Calculated properties

hydroxylated m-HfO$_2$($\bar{1}$11) with 2.3 terminal and 2.3 bridging OH groups per nm², band of the O-H stretch of OH bonded to Hf (one mode per cell) at the reacting site before the step OH* + MeSO3H → O3SMe* + H2O, lateral cell size 1.3 nm² by rev-vdW-DF2 (remark: such values missed their lab check in r2SCAN+rVV10) -> ω$_{harm}$ 3684 cm^-1
clean Co(0001), surface Co atom (bonded to H and 9 Co, and to C of the adsorbate; level with the adsorbate-free surface's top heavy atom; one of 2 alike) beside intact adsorbed (benzene)(1,3-cyclohexadiene)ruthenium, adsorption density 1.19 nm⁻² by r2SCAN+rVV10 (remark: partly dissociated, with a bond stretched by over 18%) -> d_Co-H 1.81 Å, Co-Co bond length (min) 2.40 Å, maximum Co–Co bond length 2.53 Å, d(Co–C_ads) 2.15 Å
baddeleyite (ZrO$_2$), magnesium substitutional on zirconium adjacent to a titanium substitutional on zirconium, charge 0, atom: O with 1 O at 1.50 Å, 1 Mg at 2.04 Å and 1 Zr at 2.22 Å, 2.0 Å from the defect by HSE06 ΔSCF on r2SCAN geometries (remark: such values missed their lab check) -> oxygen 1s core-electron binding energy minus its value at the same site in the defect-free lattice 2.37 eV, O 1s XPS chemical shift vs. the mean of all oxygen sites in the defect-free crystal 2.12 eV
indium zinc oxide (amorphous, 1 In per 5 Zn), O atom (bonded to 1 In and 3 Zn; 3.64 Å from the defect) at an O vacancy (charge 0; the missing O was bonded to 1 In and 3 Zn; nearest metals Zn at 1.5 Å, Zn at 2.0 Å, Zn at 2.4 Å, In at 2.5 Å and Zn at 3.1 Å) by DFT-r2SCAN (remark: not checked against measurements; a learned potential made the glass; with the core hole its sign may differ) -> O 1s binding energy shift in the initial-state approximation, relative to the O mean in the pristine film -0.01 eV, initial-state oxygen 1s core-electron binding energy minus that of the same atom without the defect 0.11 eV
aqueous F⁻/NH$_4$⁺ cleavage of the Ge–Ge bond in Ge(GeH$_3$)$_2$(OH)–GeH$_3$, a cluster model for germanium, with 3 extra waters treated explicitly, 1 mol L⁻¹ preassembled etchant, via an associative path other than the lowest path identified by ωB97M-V/SMD//B3LYP-D4 (remark: this method missed its lab check; rough, as a constrained structure stands in for a saddle; ωB97M-V's barriers for Ge and SiGe are far above those from measured etch rates) -> Gibbs free energy barrier at 25 °C (largest rise from the reactants or any preceding minimum) 130.8 kJ mol⁻¹
gaseous ZrCl3(NHMe), name: trichloro(methylamido)zirconium by G0W0@ωB97X-D3(BJ)//ωB97X-D3(BJ) (remark: not checked against measurements) -> binding energy of occupied level 13, counted from the highest, with levels of like energy grouped 27.5 eV, binding energy of occupied level 14, counted from the highest, with levels of like energy grouped 38.2 eV
sphalerite-type CdTe, iridium substitutional on cadmium by r2SCAN+rVV10 with HSE06 band edges (remark: spin-orbit coupling matters here, and is left out; less sure for a partly filled d or f shell) -> transition level ε(0/-) measured from the VBM 1.43 eV, transition level ε(0/-) measured down from the CBM 0.15 eV
clean Ru(10$\bar{1}$0), ordered monolayer of the carboxylic acid C5H10O2 (R-COOH → RCOO* + ½ H2, R = butyl), 4.36 molecules per square nanometre, with 1 in the computational cell by rev-vdW-DF2 (remark: not checked against measurements) -> grafting energy per molecule from the vapour onto the ungrafted surface (favourable when negative) -2.08 eV, area-normalised energy of reaction between the uncoated substrate and the vapour (negative when exothermic) -9.1 eV/nm², surface work function prior to functionalisation 5.10 eV